tetragonal Pd3Al2 (No. 139) / PET-OMat-S (machine-learned potential) / lowest optical phonon at the zone centre (negative if imaginary): 89.93 cm⁻¹
tetragonal CaPd3B (No. 99), under +3% shear between [001] and [110] / PBEsol / lowest optical phonon at the zone centre (negative if imaginary): 114.3 cm⁻¹